{"formula": "Fe3RhCo2", "sg": "Pmma, no. 51", "case": "uniaxially strained by +1.6% along [001]", "xc": "DFT (LDA)", "calculated band gap [eV]": 0.00}